Computed values

CoAu in P4/mmm; SevenNet-0 (machine-learned potential) (remark: doubtful: the cell and its end members may not have kept one structure); ΔE_mix vs. Fm3̄m Au and Fm3̄m Co: 331.2 meV/atom